Calculated properties

| formula | symmetry | functional | calculated band-gap energy [eV] |
|---|---|---|---|
| NaCuGa2Te4 | I-42m | r2SCAN0+SOC | 1.23 |